Formula, Space group, System, Theory, Remark, Result
CdHg2Zn2Te5, "Imm2, no. 44", -, DFT (PBE), -, volume 34 Å^3/atom
Ti2PBr, "P-6m2, no. 187", "(11-20) surface plane, film 10.1 angstroms in thickness", SevenNet-l3i5 (machine-learned potential), -, surface energy γ 1.0 J/m²
Pb3S2Se, "P-3m1, no. 164", -, LAK, doubtful: it includes the strain energy of another functional's geometry, formation energy from the elements -0.7 eV/atom
Y2LuScO6, "R3, no. 146", "neutral scandium on the yttrium site (site 1 of 2), 30-atom simulation cell, with respect to the elemental phases", PET-MAD-S 1.6+D3(BJ) (machine-learned potential), -, E_f 0.2 eV